Calculated properties

compound; space group; case; theory; result
potassium silver vanadium sulfide K2AgVS4; Fddd; electrons as charge carriers; HSE06+SOC; "highest power factor over relaxation time (300 K) 12 ×10¹⁰ W/(m K² s); highest power factor over relaxation time (600 K) 15 ×10¹⁰ W/(m K² s); highest power factor over relaxation time (900 K) 15 ×10¹⁰ W/(m K² s)"
Fe4NiPt4 intermetallic; I4/mmm; -; r2SCAN+SOC; "magnetic anisotropy constant -7.14 MJ/m³; magnetic anisotropy energy -1.1 meV per magnetic atom"
sodium gold sulfide Na3AuS2; R-3c; 197Au Mössbauer parameters; r²SCAN; "quadrupole splitting (Au) -6.49 mm/s; field gradient Vzz (Au) -61.2 ×10²¹ V/m²; field gradient's asymmetry (Au) 0.00"
antiperovskite Co3PdN; -; -; r²SCAN; bulk over shear modulus 2.79
SrMn2AsN2; P-1; -; r²SCAN; "mean Bader basin volume (Sr) 20.3 Å³; mean Bader basin volume (Mn) 12.2 Å³; mean Bader basin volume (As) 34.9 Å³; mean Bader basin volume (N) 19.3 Å³"
MnRuP; Pm; -; r²SCAN; energy of formation -0.43 eV/atom
bismuth indium sulfide BiInS2; C2/c; -; HSE06+SOC; "undoped Seebeck coefficient with scattering by density of states (300 K) -2 μV/K; undoped Seebeck coefficient with scattering by density of states (600 K) -4 μV/K; undoped Seebeck coefficient with scattering by density of states (900 K) -6 μV/K"
Ba1 Ge2 O7 Ti1; C2; -; r²SCAN; "rms displacement along one axis at 298 K (Ba) 0.084 Å; rms displacement along one axis at 298 K (Ti) 0.070 Å; rms displacement along one axis at 298 K (Ge) 0.066 Å; rms displacement along one axis at 298 K (O) 0.094 Å"